First-principles data

Task: estimate the DFT (r2SCAN) result for the (201) surface of Ti$_2$Sc$_2$N$_3$ in C2/m, No. 12.
Answer: WF 3.06 eV

Task: estimate the DFT (r2SCAN) result for the (331) surface of Heusler Rh2CuSn in Fm-3m.
Answer: WF 4.60 eV

Task: estimate the r²SCAN+rVV10 result for the (101) surface of Al$_2$CuV in P4/mmm, No. 123.
Answer: WF 4.28 eV

Task: estimate the DFT (r2SCAN) result for the (111) surface of orthorhombic NiGe in Pnma, No. 62 (no spin).
Answer: WF 4.66 eV